Computed values

| Crystal | Case | Theory | Remark | Result |
|---|---|---|---|---|
| a Si dangling bond (backed by two O and one Si) near the interface of SiO2 on Si(111) | 1.4 Å into the amorphous SiO2 from interface 1, total charge +1, reaction: Si-H → bare Si + H in a nearby bond | HISS | one path at one site in one model; the same calculation in HSE06 missed its lab check | ETS (ref. neutral passivated site + h⁺ at the Si VBM) 2.91 eV; E_final (ref. neutral passivated site + h⁺ at the Si VBM) 2.30 eV |
| Si DB with Si_2O backbonding near the HfSiO4/Si(001) interface | 0.6 Å into the Si from interface 2, the lower (001) face of Si against HfSiO4, total charge +1, reaction: Si-H → bare Si + H in a nearby bond | HISS | one path at one site in one model; the same calculation in HSE06 missed its lab check | ETS (ref. neutral passivated site + h⁺ at the Si VBM) 2.30 eV |